Computed values

rev-vdW-DF2 run on bare ruthenium (0001) substrate, band of the wag of CH2 bonded to C and S (mixed with the rock of CH3 bonded to C; one mode per cell) at the reacting site after the step EtSH → SEt* + H* (EtSH dissociates at a bond to H), computational cell 1.0 nm² in area (remark: such values missed their lab check in r2SCAN+rVV10; the product may have lower forms) finished: harmonic wavenumber = 1197 cm-1
ωB97M-V//ωB97X-D3(BJ) run on the gas-phase dissociative electron attachment e⁻ + GeH3(SiH3) → GeH3 + SiH3⁻ (remark: not checked against measurements) finished: thermochemical threshold energy at 0 K = 1.66 eV